Y3Sc4InN8 (R3m), neutral N vacancy (site 3 of 8), 48-atom cell by r2SCAN meta-GGA → avg. 1NN radial relaxation around the defect (+ outward, − inward) 0.125 Å, maximum atomic displacement in the host lattice 0.127 Å
trigonal lutetium trihydride, neutral vacancy on the H sublattice (VH) (next to 6 H and 3 Lu), 24-atom cell by DFT (PBEsol) → avg. 1NN radial relaxation around the defect (+ outward, − inward) -0.096 Å, maximum atomic displacement in the host lattice 0.171 Å
La2Rh3AuSb4 (P-4m2, no. 115), neutral Au-on-Sb antisite (AuSb) (site 3 of 3), 30-atom cell by r2SCAN meta-GGA → avg. 1NN radial relaxation around the defect (+ outward, − inward) 0.205 Å, maximum atomic displacement in the host lattice 0.472 Å
Ti3In (Fm-3m, no. 225), neutral Ti-on-In antisite (TiIn), 32-atom cell by r2SCAN meta-GGA (remark: doubtful) → avg. 1NN radial relaxation around the defect (+ outward, − inward) -0.067 Å, maximum atomic displacement in the host lattice 0.067 Å
Sc4CoZnGa2 (R-3m, no. 166), neutral Zn-on-Co antisite (ZnCo), 32-atom cell by r2SCAN meta-GGA → avg. 1NN radial relaxation around the defect (+ outward, − inward) 0.048 Å, maximum atomic displacement in the host lattice 0.054 Å
Mg14NbBi (P-6m2, no. 187), neutral vacancy on the Mg sublattice (VMg) (next to 1 Bi, 10 Mg and 1 Nb), 48-atom cell by r2SCAN meta-GGA → avg. 1NN radial relaxation around the defect (+ outward, − inward) -0.031 Å, maximum atomic displacement in the host lattice 0.132 Å
Sc8C3O (R-3m, no. 166), neutral vacancy on the O sublattice (VO), 48-atom cell by r2SCAN meta-GGA → avg. 1NN radial relaxation around the defect (+ outward, − inward) 0.081 Å, maximum atomic displacement in the host lattice 0.081 Å
RuIn2 (P4/mmm, no. 123), neutral vacancy on the Ru sublattice (VRu), 24-atom cell by r2SCAN meta-GGA → avg. 1NN radial relaxation around the defect (+ outward, − inward) -0.024 Å, maximum atomic displacement in the host lattice 0.058 Å
MgTi2Pd9 (P4/mmm, no. 123), neutral vacancy on the Ti sublattice (VTi), 48-atom cell by r2SCAN meta-GGA → avg. 1NN radial relaxation around the defect (+ outward, − inward) 0.010 Å, maximum atomic displacement in the host lattice 0.078 Å
Co4PdSe8 (I-4m2, no. 119), neutral Se-on-Co antisite (SeCo), 26-atom cell by r2SCAN meta-GGA → avg. 1NN radial relaxation around the defect (+ outward, − inward) 0.196 Å, maximum atomic displacement in the host lattice 0.224 Å
Bi2Sb4Se3Te6 (P3m1, no. 156), neutral vacancy on the Te sublattice (VTe) (site 1 of 6), 45-atom cell by r2SCAN+D3(BJ) → avg. 1NN radial relaxation around the defect (+ outward, − inward) -0.162 Å, maximum atomic displacement in the host lattice 0.164 Å
IrCo6Ni5 (Cmmm), neutral Co vacancy (next to 4 Co, 1 Ir and 7 Ni), 36-atom cell by r2SCAN meta-GGA → avg. 1NN radial relaxation around the defect (+ outward, − inward) -0.016 Å, maximum atomic displacement in the host lattice 0.115 Å
Mg3Cd3S4Te2 (P3m1, no. 156), neutral vacancy on the Cd sublattice (VCd) (next to 1 S and 3 Te), 48-atom cell by r2SCAN meta-GGA → avg. 1NN radial relaxation around the defect (+ outward, − inward) -0.317 Å, maximum atomic displacement in the host lattice 0.361 Å
Na6S2O9 (I4/mmm), neutral O vacancy (6-fold site), 34-atom cell by HSE06 hybrid DFT → avg. 1NN radial relaxation around the defect (+ outward, − inward) 0.097 Å, maximum atomic displacement in the host lattice 0.122 Å
YAsTe (P4/nmm, no. 129), neutral Y-on-Te antisite (YTe), 48-atom cell by r2SCAN meta-GGA (remark: doubtful: the result may have an error that comes from the set-up or the analysis) → avg. 1NN radial relaxation around the defect (+ outward, − inward) 0.106 Å
RhPd2Cu5 (I4/mmm, no. 139), neutral Rh-on-Pd antisite (RhPd), 32-atom cell by r2SCAN meta-GGA → avg. 1NN radial relaxation around the defect (+ outward, − inward) -0.009 Å, maximum atomic displacement in the host lattice 0.075 Å